Simulation summary

Ta3MoS6Se2 (Imm2, No. 44), neutral Se self-interstitial, supercell of 24 atoms by r²SCAN+D3(BJ) => largest displacement of a host atom 0.233 angstrom